[PBEsol] V3Se4 (space group C2/m), (110) surface, 9.6 Å film (remark: not the ground state): specific surface energy = 0.9 J m⁻²
[HSE06] Mg2LaPt (space group Cmcm), (010) surface, 5.2 Å film (remark: doubtful: it includes the strain energy of another functional's geometry): specific surface energy = 0.8 J m⁻²
[r2SCAN+rVV10] Nb₂Mo (001) surface (space group I4/mmm, #139), slab thickness = 19.4 Å (remark: doubtful: it includes the strain energy of another functional's geometry): specific surface energy = 2.9 J m⁻²
[PBEsol] AlB₂N₂P (100) surface (space group I4̄m2, #119), slab thickness = 7.4 Å: specific surface energy = 1.6 J m⁻²
[HSEsol+SOC] ordered Ba₀.₅Ca₀.₅AuAs (112̄0) surface (space group P3̄m1, #164), slab thickness = 11.1 Å (remark: doubtful: it includes the strain energy of another functional's geometry): specific surface energy = 0.9 J m⁻²
[LDA] V5Pd7 (space group C2/m), (100) surface, 8.1 Å film (remark: doubtful: it includes the strain energy of another functional's geometry): specific surface energy = 2.7 J m⁻²
[LDA] Pd₃Au₄Cu (010) surface (space group C2/m, #12), slab thickness = 8.0 Å (remark: doubtful: it includes the strain energy of another functional's geometry): specific surface energy = 2.0 J m⁻²
[PET-OMAD-S (machine-learned potential)] Sr2AsI (space group R-3m), (11-20) surface, 4.6 Å film: specific surface energy = 0.5 J m⁻²
[rSCAN] Na₃BrI₂ (100) surface (space group Immm, #71), slab thickness = 11.0 Å (remark: doubtful: it includes the strain energy of another functional's geometry): specific surface energy = 0.2 J m⁻²
[WC] Mg₅NiZn₄ (110) surface (space group P4/mmm, #123), slab thickness = 6.7 Å (remark: doubtful: it includes the strain energy of another functional's geometry): specific surface energy = 1.2 J m⁻²
[HSE06] NaCNS (space group Pnma), (110) surface, 9.6 Å film: specific surface energy = 0.2 J m⁻²
[r2SCAN] CoNiZnGe (110) surface (space group F4̄3m, #216), slab thickness = 6.0 Å: specific surface energy = 1.4 J m⁻²
[r2SCAN+rVV10+SOC] MgHf₄Zr₅ (101) surface (space group P4/mmm, #123), slab thickness = 9.3 Å (remark: doubtful: it includes the strain energy of another functional's geometry): specific surface energy = 2.0 J m⁻²
[PBEsol] TlInSe (100) surface (space group C2/m, #12), slab thickness = 5.4 Å: specific surface energy = 0.2 J m⁻²
[PBEsol] Ca2FeReO6 (space group P21/c), (010) surface, 8.3 Å film (remark: doubtful): specific surface energy = 1.2 J m⁻²
[r2SCAN+rVV10] lanthanum dititanate (110) surface (space group C2/m, #12), slab thickness = 11.6 Å: specific surface energy = 1.0 J m⁻²
[SevenNet-0 (machine-learned potential)] CuPt-ordered Ga2PAs (space group R3m), (11-20) surface, 7.8 Å film: specific surface energy = 0.6 J m⁻²
[r2SCAN] Ti₂AlC (112̄0) surface (space group R3m, #160), slab thickness = 9.1 Å: specific surface energy = 2.5 J m⁻²
[HSE12s] MnPt₃Cu (001) surface (space group Cmcm, #63), slab thickness = 3.9 Å (remark: not the ground state; doubtful: it includes the strain energy of another functional's geometry): specific surface energy = 1.9 J m⁻²
[rigid-ion Morse (force field)] ordered Mg₀.₅Zn₀.₅O (100) surface (space group Pmma, #51), slab thickness = 10.6 Å: specific surface energy = 1.1 J m⁻²
[PBEsol] β-NaFeO2-type lithium indium disulfide (100) surface, slab thickness = 6.9 Å: specific surface energy = 0.5 J m⁻²
[HSEsol] Ag₃Al (001) surface (space group C2/c, #15), slab thickness = 11.7 Å (remark: doubtful: it includes the strain energy of another functional's geometry): specific surface energy = 1.0 J m⁻²
[MACE-MPA-0 (machine-learned potential)] ordered Sn₀.₄Ge₀.₆Se₀.₂Te₀.₈ (112̄0) surface (space group R3m, #160), slab thickness = 8.5 Å: specific surface energy = 0.2 J m⁻²
[HSE06] TiNi₂Si₆ (101̄0) surface (space group P3̄m1, #164), slab thickness = 9.6 Å (remark: doubtful: it includes the strain energy of another functional's geometry): specific surface energy = 1.5 J m⁻²
[r2SCAN] Zr₅RhZn₄ (110) surface (space group P4/mmm, #123), slab thickness = 4.7 Å: specific surface energy = 1.8 J m⁻²
[PBEsol] YScPd4Sn2 (space group R-3m), (11-20) surface, 6.9 Å film: specific surface energy = 1.2 J m⁻²
[r2SCAN+SOC] Sr₂Cu (010) surface (space group Pnma, #62), slab thickness = 8.6 Å (remark: doubtful: it includes the strain energy of another functional's geometry): specific surface energy = 0.6 J m⁻²
[PET-OMat-S (machine-learned potential)] Cu₇Al₆ (101̄1) surface (space group R3̄m, #166), slab thickness = 4.1 Å: specific surface energy = 1.3 J m⁻²
[LDA] CaBiO₂Cl (010) surface (space group P2₁/m, #11), slab thickness = 8.2 Å (remark: doubtful: it includes the strain energy of another functional's geometry): specific surface energy = 0.7 J m⁻²
[HSE06] Sc₃S₂ (112̄0) surface (space group R3̄m, #166), slab thickness = 5.3 Å (remark: doubtful: it includes the strain energy of another functional's geometry): specific surface energy = 1.2 J m⁻²
[HSE03] IrCo₂Ni (112̄0) surface (space group P6̄m2, #187), slab thickness = 3.9 Å (remark: doubtful: it includes the strain energy of another functional's geometry): specific surface energy = 2.0 J m⁻²
[r2SCAN] SrGeOSe2 (space group P212121), (100) surface, 4.6 Å film: specific surface energy = 0.4 J m⁻²